{"formula": "IrRhAl2", "sg": "Fm-3m, no. 225", "xc": "HISS", "density of states N(E) averaged over approximately EF ± 0.2 eV [states/eV per atom]": 0.180, "average electron speed at the Fermi level [10⁵ m/s]": 5.989}
{"formula": "Mg2NiAg3", "sg": "R-3m, no. 166", "xc": "TM", "density of states N(E) averaged over approximately EF ± 0.2 eV [states/eV per atom]": 0.450}
{"formula": "V5W4", "sg": "P-3m1, no. 164", "xc": "PBEsol", "density of states N(E) averaged over approximately EF ± 0.2 eV [states/eV per atom]": 0.943}
{"formula": "Heusler NbRu2Ga", "sg": "Fm-3m", "xc": "WC", "density of states N(E) averaged over approximately EF ± 0.2 eV [states/eV per atom]": 0.072}
{"formula": "Cu3AsTe2Se2", "sg": "C2, no. 5", "case": "+2% axial strain in the [001] direction", "xc": "TASK", "density of states N(E) averaged over approximately EF ± 0.2 eV [states/eV per atom]": 0.255}
{"formula": "MgGaAl", "sg": "I4mm, no. 107", "xc": "PBEsol", "density of states N(E) averaged over approximately EF ± 0.2 eV [states/eV per atom]": 0.389, "average electron speed at the Fermi level [10⁵ m/s]": 11.39, "isotropic shear modulus μ (Hill approximation) [GPa]": 14.68, "polycrystalline Young's modulus (Hill) [GPa]": 40.53, "elastic modulus C11 [GPa]": 73.40, "elastic modulus C12 [GPa]": 42.74}
{"formula": "Zr2N2Te", "sg": "P63/mmc, no. 194", "xc": "AM05", "density of states N(E) averaged over approximately EF ± 0.2 eV [states/eV per atom]": 0.121}
{"formula": "PtTi2S3Se3", "sg": "P3m1, no. 156", "xc": "LDA", "density of states N(E) averaged over approximately EF ± 0.2 eV [states/eV per atom]": 0.225}
{"formula": "Ta3Pd2", "sg": "I4/mmm, no. 139", "xc": "LDA", "density of states N(E) averaged over approximately EF ± 0.2 eV [states/eV per atom]": 0.672}
{"formula": "Ru4RhPt", "sg": "P-6m2, no. 187", "xc": "optPBE-vdW", "density of states N(E) averaged over approximately EF ± 0.2 eV [states/eV per atom]": 1.161}
{"formula": "CaZn2In", "sg": "Fm-3m, no. 225", "xc": "r2SCAN", "density of states N(E) averaged over approximately EF ± 0.2 eV [states/eV per atom]": 0.302, "polarization-averaged intraband plasma energy [eV]": 6.823, "direction-averaged ρλ [10⁻¹⁶ Ω m²]": 12.29}
{"formula": "Au2Br3Cl", "sg": "Pm, no. 6", "case": "P = 8 GPa", "xc": "BEEF-vdW", "density of states N(E) averaged over approximately EF ± 0.2 eV [states/eV per atom]": 0.526}
{"formula": "MgYPdCu", "sg": "F-43m, no. 216", "xc": "LDA+SOC", "density of states N(E) averaged over approximately EF ± 0.2 eV [states/eV per atom]": 0.627, "average electron speed at the Fermi level [10⁵ m/s]": 5.763}
{"formula": "TaTi2SiC4", "sg": "P3m1, no. 156", "case": "-1.6% axial strain in the [0001] direction", "xc": "r2SCAN", "density of states N(E) averaged over approximately EF ± 0.2 eV [states/eV per atom]": 0.256, "strain energy [meV atom⁻¹]": 2.197, "σ (uniaxial, tension positive) [GPa]": -3.438}
{"formula": "Li3Tl", "sg": "Fm-3m, no. 225", "case": "(111) plane strained biaxially by -0.5%", "xc": "PBEsol", "density of states N(E) averaged over approximately EF ± 0.2 eV [states/eV per atom]": 0.381, "average electron speed at the Fermi level [10⁵ m/s]": 8.632, "strain energy [meV atom⁻¹]": 0.159, "⟨σ∥⟩ (tension positive) [GPa]": -0.327}
{"formula": "CoSi", "sg": "Pnma", "case": "+0.5% uniaxial strain along [010]", "xc": "OFR2", "density of states N(E) averaged over approximately EF ± 0.2 eV [states/eV per atom]": 0.540, "strain energy [meV atom⁻¹]": 0.101, "σ (uniaxial, tension positive) [GPa]": 0.706}
{"formula": "NiAg3", "sg": "Pm-3m, no. 221", "xc": "PBEsol", "remark": "doubtful", "density of states N(E) averaged over approximately EF ± 0.2 eV [states/eV per atom]": 0.523, "average electron speed at the Fermi level [10⁵ m/s]": 4.828}
{"formula": "TiZrSeTe3", "sg": "P3m1", "case": "on the lattice of TiMoSeTe3", "xc": "r²SCAN+rVV10", "density of states N(E) averaged over approximately EF ± 0.2 eV [states/eV per atom]": 0.395}
{"formula": "InGaSb2", "sg": "Pmm2, no. 25", "xc": "PBEsol+D3(BJ)", "density of states N(E) averaged over approximately EF ± 0.2 eV [states/eV per atom]": 0.393, "average electron speed at the Fermi level [10⁵ m/s]": 10.07}
{"formula": "CdTiTa", "sg": "P4/nmm, no. 129", "xc": "HSE12s", "density of states N(E) averaged over approximately EF ± 0.2 eV [states/eV per atom]": 0.500}
{"formula": "RbMoTeO6", "sg": "P312, no. 149", "case": "-1% axial strain in the [0001] direction", "xc": "PBEsol", "density of states N(E) averaged over approximately EF ± 0.2 eV [states/eV per atom]": 0.192, "strain energy [meV atom⁻¹]": 0.167, "σ (uniaxial, tension positive) [GPa]": -0.331}
{"formula": "Sr2RuGa", "sg": "R3m, no. 160", "case": "(0001) plane strained biaxially by +1.5%", "xc": "MS-PBEl", "density of states N(E) averaged over approximately EF ± 0.2 eV [states/eV per atom]": 0.826, "average electron speed at the Fermi level [10⁵ m/s]": 3.674, "strain energy [meV atom⁻¹]": 4.435, "⟨σ∥⟩ (tension positive) [GPa]": 1.397}
{"formula": "Ba2Zn4Al2SiGe", "sg": "Amm2, no. 38", "case": "-0.75% axial strain in the [001] direction", "xc": "HSE06", "density of states N(E) averaged over approximately EF ± 0.2 eV [states/eV per atom]": 0.301}
{"formula": "AgAuSn8", "sg": "C222, no. 21", "case": "(100) plane strained biaxially by -1%", "xc": "BEEF-vdW", "remark": "doubtful: it relaxed to a cell whose proportions differ from the given one's by over 8%", "density of states N(E) averaged over approximately EF ± 0.2 eV [states/eV per atom]": 0.497, "strain energy [meV atom⁻¹]": 1.168, "⟨σ∥⟩ (tension positive) [GPa]": -0.438}
{"formula": "NbGeAs", "sg": "P4/nmm, no. 129", "xc": "HISS+SOC", "density of states N(E) averaged over approximately EF ± 0.2 eV [states/eV per atom]": 0.196}
{"formula": "SbRh3", "sg": "Pm-3m", "case": "-1.2% biaxial strain in the (001) plane", "xc": "OFR2", "density of states N(E) averaged over approximately EF ± 0.2 eV [states/eV per atom]": 0.532, "average electron speed at the Fermi level [10⁵ m/s]": 3.405, "strain energy [meV atom⁻¹]": 5.184, "⟨σ∥⟩ (tension positive) [GPa]": -4.489}
{"formula": "BaPtAl6", "sg": "P4/mmm", "xc": "r2SCAN", "density of states N(E) averaged over approximately EF ± 0.2 eV [states/eV per atom]": 0.281}
{"formula": "Cu3Sn", "sg": "P63/mmc, no. 194", "case": "+2% (0001) biaxial strain, out-of-plane dimension fixed", "xc": "PBEsol", "density of states N(E) averaged over approximately EF ± 0.2 eV [states/eV per atom]": 0.292, "strain energy [meV atom⁻¹]": 8.678, "⟨σ∥⟩ (tension positive) [GPa]": 4.749}
{"formula": "AlPd2", "sg": "I4/mmm", "case": "on the lattice of AlAu2", "xc": "r²SCAN+SOC", "density of states N(E) averaged over approximately EF ± 0.2 eV [states/eV per atom]": 0.413, "average electron speed at the Fermi level [10⁵ m/s]": 7.400}
{"formula": "La3As2Se", "sg": "Immm, no. 71", "case": "lattice fixed to that of La3As2S", "xc": "LAK", "density of states N(E) averaged over approximately EF ± 0.2 eV [states/eV per atom]": 0.287}
{"formula": "Ti2HfZn", "sg": "I4/mmm, no. 139", "xc": "rev-vdW-DF2", "density of states N(E) averaged over approximately EF ± 0.2 eV [states/eV per atom]": 0.921, "average electron speed at the Fermi level [10⁵ m/s]": 2.232}
{"formula": "Cd4SnS5", "sg": "I4/mmm, no. 139", "case": "lattice fixed to that of Pb4SnS5", "xc": "r2SCAN", "density of states N(E) averaged over approximately EF ± 0.2 eV [states/eV per atom]": 0.074}